DFT results

## 4H-silicon carbide in P6_3mc, No. 186, point defect Re_Si, most stable geometry for each charge state
HSE06 results
remark: not checked against measurements
relaxation volume (charge -1, Fermi level at the valence band top): 7.4 Å³
relaxation volume (charge -1, Fermi level at the conduction band bottom): 7.0 Å³
slope of the formation energy with tensile biaxial strain in the (001) plane (charge -1, Fermi level at the valence band top): -167 meV/%
slope of the formation energy with tensile strain under uniaxial stress along [100] (charge -1, Fermi level at the valence band top): -66 meV/%